DFT results

1. Y₂SiAlC in P4/mmm: HSE06 density of states within about 0.2 eV of the Fermi level 0.387 states/eV per atom
2. LaAg₂ in I4/mmm: MS2 (remark: doubtful: it includes the strain energy of another functional's geometry) formation energy -0.20 eV per atom
3. InGa₅Sb₆ in P-4m2: PET-MAD-S 1.6 (machine-learned potential) (remark: without LO-TO splitting) highest zone-center phonon frequency 224 cm⁻¹
4. β-magnesium silver antimonide, +0.75% biaxial strain parallel to (100): r2SCAN density of states within about 0.2 eV of the Fermi level 0.111 states/eV per atom, energy relative to the unstrained cell 0.950 meV/atom, mean in-plane stress, positive in tension 0.861 GPa